At the LMBJ level, Li3AgH4Se2S2 in P1 ((1,1) superlattice) shows a conduction-band effective mass of 0.61 m0.